Calculated properties

r²SCAN+D4 predicts that monoclinic HgSi2F6 (space group P21/c) has a net magnetic moment μ of 0.00 μ_B/atom.

r²SCAN gives cubic InNbO3 (space group Fd-3m) a density of 5.74 g/cc, a decomposition energy (negative if stable) of 69 meV per atom, a crystal binding energy relative to isolated atoms of 5.75 eV atom⁻¹ and an electronic density of states at the Fermi level N(EF) of 0.05 per eV per atom.